PET-OMAD-S (machine-learned potential) gives AgCu2Sn (Pm) a lowest zone-center optical phonon frequency (negative if imaginary) of 64.96 cm⁻¹.
SevenNet-0 (machine-learned potential) gives Co6 Cu5 Ru3 (P3m1) an enthalpy of formation of 0.14 eV atom⁻¹.
DFT-r2SCAN gives Cd4 O4 P1 Y1 (P4/mmm) a volume per atom of 16.4 Å³/atom.
DFT-PBE predicts that As1 Co1 Mn1 (Pnma) has an enthalpy of formation of -0.26 eV atom⁻¹.